Simulation summary

| Compound | Case | Theory | Remark | Thermodynamic transition level ε(+2/0) relative to the 4H-SiC valence band maximum [eV] |
|---|---|---|---|---|
| C vacancy near the interface of SiO2 on the polar faces of 4H-SiC (model 3) | SiO2 on C-face 4H-SiC(000-1), interface 2, 0.7 Å deep in the 4H-SiC, site with 4 Si neighbours | TASK | one site in one model; the defect moves or rebonds away from this site; includes a wider rearrangement of the stack; not converged with the cell's size; the same calculation in HSE06 missed its lab check | 0.69 |